Calculated properties

Al5Rh4Nb [P4/mmm, No. 123]
functional: DFT-PBEsol
computed bandgap: 0.00 eV

AgNi5 [P4/mmm, No. 123], on the lattice of Ni5Cu
functional: optB88-vdW
density of electronic states g(E) within roughly 0.2 eV on either side of the Fermi level: 1.394 states/eV per atom
spin polarisation near the Fermi level: -73.25 %
maximum local spin moment: 0.621 Bohr magnetons

NbTiSc2Ge2 [P-4m2, No. 115]
functional: MACE-MPA-0 (machine-learned potential)
ΔHf: -0.70 eV/atom

chalcopyrite ZnSnP2 [I-42d], -1% biaxial strain in the (001) plane
functional: DFT-PBEsol
strain energy: 1.622 meV atom⁻¹
mean biaxial stress (tension positive): -1.128 GPa